Simulation summary

Ba2Mg6PdGa (R-3m)
functional: r²SCAN
electrons per atom (filled shells, Ba 5p): 6.0
band centre from the Fermi level (filled shells, Ba 5p): -14.39 eV
electrons per atom (filled shells, Pd 4d): 9.7
band centre from the Fermi level (filled shells, Pd 4d): -3.43 eV
electrons per atom (filled shells, Ga 4s): 1.7
band centre from the Fermi level (filled shells, Ga 4s): -6.23 eV

Cs3RhI6 (C2/m, #12)
functional: r2SCAN+rVV10
electrons per atom (filled shells, Cs 5p): 6.0
band centre from the valence band top (filled shells, Cs 5p): -7.59 eV
electrons per atom (filled shells, Rh 4d): 8.2
band centre from the valence band top (filled shells, Rh 4d): -1.74 eV
electrons per atom (filled shells, I 5p): 5.4
band centre from the valence band top (filled shells, I 5p): -1.32 eV

rock-salt TbSe (Fm-3m)
functional: r²SCAN
electrons per atom (filled shells, Tb 5d): 2.3
electrons per atom (filled shells, Se 4p): 4.5
band centre from the Fermi level (filled shells, Se 4p): -5.28 eV

EuSi(PO4)2 (C2/m, #12)
functional: r²SCAN
electrons per atom (filled shells, Eu 5d): 0.6
band centre from the valence band top (filled shells, Eu 5d): -7.47 eV
electrons per atom (filled shells, Eu 4f): 7.0
band centre from the valence band top (filled shells, Eu 4f): -0.09 eV
electrons per atom (filled shells, Si 3p): 0.5
band centre from the valence band top (filled shells, Si 3p): -10.69 eV

Zr4PTe5 (C2/m)
functional: r2SCAN+rVV10
electrons per atom (filled shells, Zr 4d): 3.0
band centre from the Fermi level (filled shells, Zr 4d): -2.72 eV
electrons per atom (filled shells, P 3p): 3.7
band centre from the Fermi level (filled shells, P 3p): -4.20 eV
electrons per atom (filled shells, Te 5s): 1.8
band centre from the Fermi level (filled shells, Te 5s): -11.18 eV

CsNiIrBr6 (P312)
functional: r2SCAN+U+rVV10
electrons per atom (filled shells, Cs 5p): 6.0
band centre from the valence band top (filled shells, Cs 5p): -7.90 eV
electrons per atom (filled shells, Ni 3d): 8.3
band centre from the valence band top (filled shells, Ni 3d): -3.97 eV
electrons per atom (filled shells, Ir 5d): 7.6
band centre from the valence band top (filled shells, Ir 5d): -2.04 eV

LaYIn3 (Cmcm, #63)
functional: r²SCAN
electrons per atom (filled shells, In 5s): 1.1
band centre from the Fermi level (filled shells, In 5s): -5.99 eV
electrons per atom (filled shells, In 5p): 2.1
band centre from the Fermi level (filled shells, In 5p): -2.35 eV

YNiCu3 (Cmcm, #63)
functional: r²SCAN
electrons per atom (filled shells, Y 4d): 2.3
band centre from the Fermi level (filled shells, Y 4d): -2.75 eV
electrons per atom (filled shells, Ni 3d): 8.9
band centre from the Fermi level (filled shells, Ni 3d): -1.76 eV
electrons per atom (filled shells, Cu 3d): 9.7
band centre from the Fermi level (filled shells, Cu 3d): -3.24 eV